Simulation summary

According to SevenNet-0 (machine-learned potential), cobalt palladium silicide (Co3PdSi4) [#146] has a volume of 12 Å³/atom.